First-principles data

p(2×2) asymmetric-dimer phase of clean Si0.5Ge0.5(100), surface Si atom (bonded to 3 Ge, and to C of the adsorbate; 0.4 Å below the adsorbate-free surface's top heavy atom) beside reacted AlEt3 (split into C4H10Al (on Ge) and C2H5 (on Si)), adsorbed at an areal density of 0.82/nm²; r2SCAN+rVV10 (remark: one random arrangement of the alloy; other products may be lower); shortest bond length Si-Ge: 2.40 Å; longest bond length Si-Ge: 2.44 Å; bond length Si-C (to the adsorbate): 1.89 Å